DFT results

crystal	method	remark	reaction energy (each species adsorbed separately) [eV]
the reaction BH3* → BH2* + H* on Ru(0001)	optB88-vdW//rev-vdW-DF2	not checked against measurements	0.11
the reaction Mo(C2H5)Cp2Cl* → Mo(C2H4)Cp2Cl* + H* on Mo(110)	r2SCAN+rVV10//rev-vdW-DF2	this method puts whole depositions too far uphill	-1.26